Calculated properties

| compound | symmetry | case | theory | remark | result |
|---|---|---|---|---|---|
| C on Si's site near the interface of SiO2 on the polar faces of 4H-SiC (model 3) | - | 1.6 Å into the 4H-SiC from interface 2, the C face, (000-1), of 4H-SiC against SiO2, at a site bonded to 4 C | DFT-HSE06 | one site in one model; one charge is only metastable; includes a wider rearrangement of the stack; this method missed its lab check; includes rebonding | mass-weighted displacement ΔQ between the charge states (0/-2) 9.9 amu^½ Å |
| Mg at the coincidence interface of Ir(111) with O-terminated α-quartz SiO2(0001) | - | most stable interstitial site, one solute atom per 0.83 nm², matched at 13:4 surface cells, rotated by 13.9°, SiO2 strained by -0.4% and -0.4% | DFT-r2SCAN | not checked against measurements; an idealized interface, with no sites tried inside the SiO2; the partner has distorted; an atom of the other material was displaced | segregation energy from a substitutional site in bulk Ir (negative if bound) -3.29 eV |
| bixbyite indium(III) oxide | - | (Hᵢ + Fᵢ) complex, overall spin moment 1 μB when the defect charge is +1, 0 μB when it is 0 | HISS + one-dimensional multiphonon theory with HSE06 coupling | other routes probably dominate; such values missed their lab check badly, and real capture can be far faster | direct multiphonon capture cross-section at 300 K (electron capture at charge +1) 3.7e-20 cm² |
| Ga:MgZnO₂ (Pmc2₁) at [Ga] = 6.6×10²⁰ cm⁻³, i.e. 3.12% of the Zn sites | - | long-range-ordered alloy, regularly spaced neutral dopants, constrained to the pristine r2SCAN cell, no SO coupling | TASK on r2SCAN geometries | not checked against measurements | Fermi level above the conduction band edge 0.685 eV |
| C diffusion in the Σ9 symmetric tilt grain boundary of fcc Cu with (221) boundary plane and [11̄0] tilt axis | - | - | RPBE | the same calculation in r2SCAN missed its lab check | energy of the substitutional C above the most stable state of C there 0.53 eV; energy of the interstitial C above the most stable state of C there 0.00 eV |
| alpha-quartz SiO2 | P3221 | Ge on Si's site next to interstitial Li, charge +1 | DFT-r2SCAN | - | Bader charge of O (one atom 3.0 Å from the defect's centre) -1.64 e; Bader charge of O (one atom 3.1 Å from the defect's centre) -1.45 e; Bader charge of O (one atom 3.2 Å from the defect's centre) -1.63 e; Bader charge of Si (one atom 3.4 Å from the defect's centre) 3.25 e; Bader charge of O (one atom 3.4 Å from the defect's centre) -1.63 e; Bader charge of Si (one atom 3.6 Å from the defect's centre) 3.25 e |
| ordered Mg₀.₇₅Cd₀.₂₅Te | P4̄3m | B_Cd defect, alloy with an ordered atomic arrangement | r2SCAN+rVV10 | - | unpaired electrons (charge +1) 0.0; unpaired electrons (charge 0) 1; unpaired electrons (charge -1) 0.0 |
| the gas-phase reaction Mo(N(CH3)2)4 + cyclo[NHSiH2NHSiH2] → Mo(NHSiH2NHSiH2N(CH3)2)(N(CH3)2)3 | - | second reactant: a molecular model of a silazane ring of two Si; surface modeled: silicon nitride | ωB97X-D3(BJ) | a structure keeps a stray imaginary mode | Si-N distance (reacting bond in the second reactant) 1.73 Å; Si-N Mayer bond order (reacting bond in the second reactant) 1.05; Hirshfeld charge on the Si at the reaction site in the second reactant 0.42 e |
| silver interstitial in amorphous Si₂N₂O | - | q = +1, mean over supercells | DFT-r2SCAN | a learned potential made the glass | Bader charge of Ag (at the transition state of migration) 0.55 e; net spin moment (at the transition state of migration) 0.0 μB; distance from Ag to its nearest atom (at the transition state of migration) 2.15 Å; strain energy of the glass (at the transition state of migration) 1.38 eV |
| the gas-phase reaction MoOCl4 + Si(OCH3)(OSiH3)3 → Mo(OSi(OSiH3)3)(CH3O)Cl4 | - | second reactant: a molecular model of a methoxy group; surface modeled: silica | ωB97M-V//ωB97X-D3(BJ) | not checked against measurements | reaction enthalpy at 298 K -11.5 kJ/mol; Gibbs energy of reaction at 100 °C and 1 bar 68.7 kJ/mol; Gibbs energy of reaction at 200 °C and 1 bar 90.1 kJ/mol; Gibbs energy of reaction at 300 °C and 1 bar 111.3 kJ/mol; Gibbs energy of reaction at 400 °C and 1 bar 132.3 kJ/mol |
| corundum (aluminum oxide) | - | (Ge_Al + Ga_Al) complex, charge -1, atom: Ge with 6 O at 2.07 to 2.30 Å, part of the defect | PBEsol ΔSCF on r2SCAN geometries | such values missed their lab check | core-level Ge 2p binding-energy shift (relative to Ge on Al's site at charge +1) -2.93 eV |
| diamond (carbon) | - | (V_C + Sn_C) complex, charge +1, spin 1/2, about C2h symmetry, nucleus: C with 3 C at 1.51 Å and 1 Sn at 2.09 Å, with the most spin, mean of 2 alike | PBEsol on HSE06 geometries | not a gapped ground state in this method | isotropic ¹³C hyperfine coupling a 45.5 MHz; axial ¹³C hyperfine coupling b (A∥ = a + 2b) 20.2 MHz; net spin on the atom (in its Voronoi cell) 0.171 electrons |